DFT results

formula	case	theory	remark	molecular adsorption energy (negative if bound) [eV]
bare Ir(111)	RuO4 adsorbed, 1.02 nm² cell	RPBE//r²SCAN+rVV10	not checked against measurements; a lower, reacted state exists	-1.27
clean W(110)	H2 adsorbed on a full inhibitor layer of butylphosphonic acid (bound by BuPO3H2 → PC4H10O3* + ½ H2; 5.4 per nm²), 1.48 nm² cell	r²SCAN+rVV10	this method missed its lab check on layers' densities and losses	-0.10
a-HfO2 (6.7 OH/nm²)	tetrakis(dimethylamido)hafnium adsorbed on a full inhibitor layer of methanethiol (bound by MeSH + OH* → CH3S* + H2O; 3.3 per nm²), 1.19 nm² cell	optB88-vdW//r²SCAN+rVV10	not checked against measurements; one patch of a glass that a learned potential made	-1.29
clean Cu(111)	tetrakis(dimethylamido)hafnium adsorbed on a full inhibitor layer of 2,2,6,6-tetramethyl-3,5-heptanedione (enol) (bound by Hthd → C11H19O2* + ½ H2; 1.3 per nm²), less one molecule per cell,, 1.48 nm² cell	r²SCAN+rVV10	not checked against measurements	-1.92
a-SiO2 (4.1 OH/nm²)	methoxo(methyl)bis(methylcyclopentadienyl)hafnium adsorbed on a full inhibitor layer of (dimethylamino)trimethylsilane (bound by SiMe3(NMe2) + H* → SiC3H9* + C2H7N; 2.8 per nm²), less one molecule per cell,, 1.45 nm² cell	ωB97M-V//r²SCAN+rVV10	not checked against measurements; one patch of a glass that a learned potential made; the slab has a lower form	-1.13
a-Al2O3 (7.2 OH/nm²)	bis(ethylbenzene)molybdenum adsorbed on a full inhibitor layer of bis(dimethylamino)dimethylsilane (bound by SiMe2(NMe2)2 + H* → SiC4H12N* + C2H7N; 1.8 per nm²), 1.11 nm² cell	rev-vdW-DF2//r²SCAN+rVV10	not checked against measurements; crowded by its periodic images; one patch of a glass that a learned potential made; the slab has a lower form	-0.74
clean Mo(110)	H2 adsorbed on a full inhibitor layer of diethyl sulfide (bound by Et2S → C2H5S* + C2H5*; 2.6 per nm²), 1.54 nm² cell	r²SCAN+rVV10	this method missed its lab check on layers' densities and losses; the reference surface relaxed to a lower form	-0.04
H/Si(100)-(2×1) at one H per dimer atom	methylsilane adsorbed, 1.18 nm² cell	r²SCAN+rVV10	not checked against measurements	-0.24
amorphous Si3N4 with 4.3 NH2 and 4.3 NH per nm²	MoO2Cl2 adsorbed on a full inhibitor layer of methanesulfonic acid (bound by MeSO3H + NH2* → CH3SO3* + NH3; 3.4 per nm²), less one molecule per cell,, 1.16 nm² cell	rev-vdW-DF2//r²SCAN+rVV10	not checked against measurements; one patch of a glass that a learned potential made; the slab has a lower form	-0.89
a-TiO2 (4.1 OH/nm²)	bis(acetylacetonato)dioxomolybdenum adsorbed, 1.46 nm² cell	rev-vdW-DF2//r²SCAN+rVV10	not checked against measurements; a lower, reacted state exists; one patch of a glass that a learned potential made	-1.52
clean TiN(100)	(2,4-dimethylpentadienyl)(ethylcyclopentadienyl)ruthenium adsorbed on a full inhibitor layer of aniline (bound by aniline → C6H6N* + ½ H2; 4.5 per nm²), 1.78 nm² cell	r²SCAN+rVV10	not checked against measurements; its electronic state is in doubt	-0.55
bare Ru(0001)	HfCl4 adsorbed on a full inhibitor layer of pyridine (bound by pyridine → pyridine*; 2.5 per nm²), 1.57 nm² cell	optB88-vdW//r²SCAN+rVV10	not checked against measurements; the inhibitors move aside, over an unknown barrier	-1.11
clean Pt(111)	tricarbonyl(trimethylenemethane)ruthenium adsorbed on a full inhibitor layer of trimethoxy(propyl)silane (bound by Si(nPr)(OMe)3 → SiC6H15O3* + ½ H2; 1.8 per nm²), less one molecule per cell,, 1.67 nm² cell	rev-vdW-DF2//r²SCAN+rVV10	not checked against measurements	-3.14
amorphous MoO3 with an OH density of 4.1 nm⁻², as a model of native Mo oxide	HfCl4 adsorbed on a full inhibitor layer of acetic acid (bound by AcOH + OH* → C2H3O2* + H2O; 4.1 per nm²), 1.46 nm² cell	optB88-vdW//r²SCAN+rVV10	not checked against measurements; a structure isn't fully relaxed; includes a rearrangement of the surface; one patch of a glass that a learned potential made; the reference layer relaxed to a lower form	-1.25
OH-covered Cu2O(100) (5.6 bridging OH per nm²), a model for native Cu oxide	MoCl5 adsorbed on a full inhibitor layer of butylphosphonic acid (bound by BuPO3H2 + OH* → PC4H10O3* + H2O; 5.6 per nm²), 1.43 nm² cell	HSE06-D3(BJ)//r²SCAN+rVV10	not checked against measurements; its electronic state is in doubt; the adsorbed precursor is ionized, so this holds only at about one per cell	-0.57
wurtzite-structure (B4) CoO(0001) with 5.7 bridging OH per nm², standing in for the native oxide of cobalt	H2O adsorbed on a full inhibitor layer of acetic acid (bound by AcOH + OH* → C2H3O2* + H2O; 5.7 per nm²), 1.40 nm² cell	r²SCAN+rVV10	this method missed its lab check on layers' densities and losses	-0.64
clean Co(0001)	bis(cyclopentadienyl)cobalt adsorbed on a full inhibitor layer of (dimethylamino)trimethylsilane (bound by SiMe3(NMe2) → SiC5H14N* + ½ H2; 2.0 per nm²), 1.47 nm² cell	optB88-vdW//r²SCAN+rVV10	not checked against measurements; its electronic state is in doubt	-0.88
amorphous Si2N2O substrate exposing 1.7 NH2, 3.4 OH and 3.4 NH sites per square nanometer	SiH3Cl adsorbed, 1.18 nm² cell	r²SCAN+rVV10	not checked against measurements; one patch of a glass that a learned potential made; the slab has a lower form	-0.45